Cs4ZnAs2 (R-3m), (11-20) surface, 6.2 Å film by DFT-HSE06 → electron affinity 1.01 eV
tetragonal rubidium magnesium cadmium fluoride Rb2MgCdF6 (#123), V_{Rb}×, supercell of 40 atoms by vdW-DF-C09 → calculated widest gap near the Fermi level 4.820 eV, calculated gap between filled and empty levels 0.000 eV
RhSi2 (Cmce), neutral Rh vacancy, 48-atom cell, Si-rich by r²SCAN+D3(BJ) (remark: doubtful) → formation energy 1.61 eV
tetragonal Ba3SiO5 (tribarium silicate) (#140) by DFT-HSE06 → calculated widest gap near the Fermi level 5.014 eV, calculated gap between filled and empty levels 5.014 eV
monoclinic ruthenium indium iodide RuInI6 (#5), two-dimensional structure, layer number N = 1 by rev-vdW-DF2 → formation energy -0.52 eV per atom
cubic scandium zirconium fluoride ScZrF6 (#225), Nb_{Zr}, sublattice concentration 1/4 by MACE-MPA-0 (machine-learned potential) → substitution energy 2.75 eV
CaCu4Zn2 (I4/mmm) by DFT-PBEsol → density of states within about 0.4 eV of the Fermi level 0.362 states/eV per atom
orthorhombic lanthanum yttrium silicide La3YSi4 (#38) by DFT-PBEsol → volume 23.9 Å³ per atom